| crystal | space group | theory | electron effective mass [m_e] |
|---|---|---|---|
| BeMg₂ZnSeTe₃ | #38 | vdW-DF3-opt1 | 0.16 |
| SrSnWO₆ | #149 | vdW-DF2 | 0.63 |
| YTeI | #129 | PBEsol | 0.43 |
| Sn₃S₂BrCl | #8 | r2SCAN-L | 0.30 |
| SrYAgSe₃ | #63 | PBEsol | 0.73 |
| Ga₄BNP₄ | #160 | HSE06 | 0.19 |
| MgZnCd₂Te₄ | #8 | PBEsol | 0.09 |
| HfPb₂GeO₈ | #35 | r²SCAN | 0.22 |
| BeCdSe₂ | #33 | OFR2 | 0.18 |
| MgHgZn₃Te₅ | #160 | r²SCAN | 0.09 |
| Cu₂CdSiS₂Te₂ | #5 | r²SCAN | 0.15 |
| BaSr₄N₂O₂ | #12 | PBEsol | 0.31 |